Formula, Space group, Case, Theory, Remark, Result
Zr-Au-In compound Zr2Au2In, "P4/mbm, tetragonal", r2SCAN-optimized geometry, r²SCAN + SOC, -, "product of bulk resistivity and electron mean free path for current along a, with constant mean free path 32.1 ×10⁻¹⁶ Ω m²; (ρ₀λ)_c, constant mean free path 11.9 ×10⁻¹⁶ Ω m²; resistivity scaling figure of merit ρλ (constant-λ approximation, from orientation-averaged σ) 20.5 ×10⁻¹⁶ Ω m²"
Ti(N(CH3)2)2(NH3)Cp adsorbed on N/Ti-terminated TiN(100), -, -, rev-vdW-DF2, -, "q_ads (Bader) -0.16 e; work-function difference between the surface with and without the adsorbate, one adsorbate per 1.34 nm² -0.51 eV; wavenumber of the stiffest harmonic adsorbate mode 3451 1/cm"
YVB4 (yttrium vanadium boride), "Pbam, orthorhombic", "structure optimized with r2SCAN, axes chosen so that b > a > c", LAK + Boltzmann transport with a constant mean free path, the same calculation in r2SCAN missed its lab check; so anisotropic that a polycrystal's value can lie far from the mean, "low-field Hall coefficient R0 for H ∥ a at T = 295 K -24.9 ×10⁻¹⁰ m³/C; 295 K ordinary Hall coeff. (low field, B along b, − for electrons, + for holes) -19.9 ×10⁻¹⁰ m³/C; initial slope dρ_H/dB of the ordinary Hall resistivity at 295 K for B ∥ c (negative if electron-like) 18.2 ×10⁻¹⁰ m³/C; low-field ordinary Hall constant at 295 K, averaged over field directions (positive if hole-like) -8.87 ×10⁻¹⁰ m³/C"
Ge-doped monoclinic Hf0.5Zr0.5O2 (P21/c) with 6.25% of cation sites substituted, -, "lattice-matched to the polar phase's (001) plane under +1% biaxial strain, own minimum-energy orientation, cation disorder from a single Hf15Zr15Ge2O64 SQS", r²SCAN+rVV10, not checked against measurements, film energy relative to the polar orthorhombic phase (Pca2_1) film -35.9 meV per formula unit
reaction dmap* + N2H4* → Hdmap* + NH2NH* on Ni(111), -, "Hdmap: 1-dimethylamino-2-propanol, dmap: 1-dimethylamino-2-propoxide", harmonic transition-state theory on r²SCAN+rVV10//rev-vdW-DF2, "the same calculation in rev-vdW-DF2 missed its lab check on barriers; the saddle is only one stage's, and another may be higher; DFT didn't follow the whole path", "log10 k_fwd (s⁻¹ per site, unit coverages) at 200 °C 4.0; log10 k_fwd (s⁻¹ per site, unit coverages) at 300 °C 5.5; log10 k_fwd (s⁻¹ per site, unit coverages) at 400 °C 6.7; 300 °C reverse rate constant per site at unit coverages, log10(k/s⁻¹) 9.8"
a-SiO2 with an OH site density of 4.1 sites/nm², -, "reaction O-H* + HfCp2Cl2 → O-Hf(C5H5)2Cl* + HCl (HfCp2Cl2 = dichlorobis(cyclopentadienyl)hafnium) at a full inhibitor layer of acetic acid (bound by AcOH + OH* → C2H3O2* + H2O; 3.4 per nm²), less one molecule per cell,, at a gas pressure of 10 Pa, in a 1.45 nm² simulation cell", transition-state theory on optB88-vdW//r²SCAN+rVV10, not checked against measurements; an unconfirmed saddle; one patch of a glass that a learned potential made; the separated products may be too high; the slab has a lower form; with estimated vibrations, "lg(r_net / s⁻¹) per site, competing pathways excluded, T = 150 °C 0.0; lg(r_net / s⁻¹) per site, competing pathways excluded, T = 250 °C -0.4; lg(r_net / s⁻¹) per site, competing pathways excluded, T = 350 °C -0.7"
"CN/RuSi(110) (CsCl-type, Ru/Si-terminated)", -, -, RPBE//rev-vdW-DF2, the same calculation in rev-vdW-DF2 missed its lab check, "formation energy (gas-phase references: CH4, NH3, H2) 3.10 eV"
bilayer van der Waals heterostructure of HfS2 on GaS with parallel AbbA CaB stacking, -, "atomic planes listed from the bottom, A/B/C for anions, layers strained to share one in-plane unit cell", LDA, not checked against measurements, interlayer sliding energy relative to the AbbA BcA registry 18.63 meV per unit cell; vertical distance between the nearest atomic planes of adjacent layers 2.993 Å; electrostatic potential of the top vacuum region relative to the bottom one 36.3 mV; wavenumber of the rigid-layer shear mode 12.0 1/cm; LB mode frequency (rigid-layer approximation) 30.0 1/cm
"NH3 adsorbed on chlorinated α-Al2O3(0001), with 5.1 terminal Cl and 5.1 bridging OH per nm²", -, "coverage 0.73 per nm², intact", HSE06-D3//r²SCAN+rVV10, "not checked against measurements; at best metastable, as a reacted form is lower in r2SCAN+rVV10", adsorption energy E_ads (negative = exothermic) -0.99 eV
gaseous Ru(CH2CHCHCH2)(PhEt), -, "10 Pa in 100 Pa of N2, PhEt: ethylbenzene", unimolecular rate theory on ωB97M(2)//PBE0-D3(BJ), the same calculation in ωB97M-V missed its lab check on main-group rates; far from the other functionals, "log10 of the upper-bound overall first-order rate of one-step unimolecular decomposition in s⁻¹ at 100 °C -30.4; log10 of the upper-bound overall first-order rate of one-step unimolecular decomposition in s⁻¹ at 200 °C -19.7; log10 of the upper-bound overall first-order rate of one-step unimolecular decomposition in s⁻¹ at 300 °C -12.8; log10 of the upper-bound overall first-order rate of one-step unimolecular decomposition in s⁻¹ at 400 °C -8.0; T at which k_uni,max = 0.01 s⁻¹ (upper bound, all one-step unimolecular decomposition channels) 585 °C"
water attack on the SiN_x model cluster Si(OH)3-N(SiH3)2 in the aqueous phase with rupture of the Si–N bond, -, "associative route in pure H₂O, 3 explicit waters in addition to the reactants", ωB97M-V/SMD//B3LYP-D4, this method missed its lab check, "complexation free energy at 25 °C (reactant complex minus separated reactants) 9.9 kJ/mol; ΔG(INT1, adduct) at 25 °C relative to separated reactants 97.4 kJ/mol; Gibbs free energy of the second transition state (H transfer) relative to the separated reactants at 25 °C 102.1 kJ/mol; Gibbs energy ΔG of the 2nd intermediate (addition complex) relative to the infinitely separated reactants at 25 °C 48.4 kJ/mol; G(TS3, Si-N breaking) − ΣG(isolated reactants) at 25 °C 48.6 kJ/mol; Gibbs free energy change from the separated reactants to the product complex at 25 °C -11.6 kJ/mol"
gas-phase reaction CH3NCCH2 → CH2CN + CH3, -, -, CCSD(T)//PBE0-D3(BJ), -, reaction enthalpy at 298 K 213.6 kJ/mol
"solid Cu2(C6H10)2(C2O4) (C6H10 has SMILES CCC#CCC, C2O4 has SMILES O=C([O-])C(=O)[O-])", -, "molecular crystal, space group P21/c, Z = 2 in the primitive cell", PBE0-D4//rev-vdW-DF2, "the same calculation in rev-vdW-DF2 missed its lab check on differences between like compounds; melting and decomposition are ignored; this method overstates metal-organics' vapor pressures, on average over tenfold", decimal logarithm of the saturated vapour pressure in Pa at 25 °C -7.4; decimal logarithm of the saturated vapour pressure in Pa at 150 °C 0.9; decimal logarithm of the saturated vapour pressure in Pa at 200 °C 3.0; decimal logarithm of the saturated vapour pressure in Pa at 250 °C 4.6; temperature for a sublimation pressure of 1 Torr 451 K
ruthenium aluminide (RuAl), "Pm-3m, cubic", "nickel diffusion via vacancies, substituting for Al, as a complex with a vacant Al site", RPBE on r²SCAN geometries, "not checked against measurements; a lower, disordered structure isn't counted; an upper bound; activation energies built on it missed their lab check", "activation energy for migration in three dimensions 3.02 eV; highest saddle-point energy for solute jumps, relative to the most stable solute–vacancy pair 1.44 eV"
zinc-blende indium phosphide, "F-43m, cubic", "As(In), charge 0, atom: P with 1 As at 2.51 Å and 3 In at 2.57 Å, 2.5 Å from the defect", r²SCAN ΔSCF, "such values missed their lab check, which had only other elements; one k-point can split like atoms by about 0.3 eV", P 2p BE shift vs. pristine crystal 0.03 eV; initial-state term of ΔEB(P 2p) (defective minus perfect crystal) 0.28 eV; screening contribution to the P 2p binding-energy shift with respect to the pristine crystal -0.25 eV
scission of the Si-N bond of Si(OH)3-NH2 (a Si3N4 model cluster) by OH⁻ in aqueous solution, -, "no further explicit waters, etchant at 1 mol/L, associative path", LC-ωPBE-D3(BJ)/SMD//B3LYP-D4, "this method missed its lab check; with so few waters the separated reactants lie too high, so the etchant seems too reactive; ωB97M-V's Si-N barriers are far below those from measured etch rates", ΔG‡ at 25 °C (maximum rise in G from the reactants or any prior minimum) 87.9 kJ/mol; log10 of the per-bond transition state theory rate in s⁻¹ at 25 °C in 1 M etchant -2.6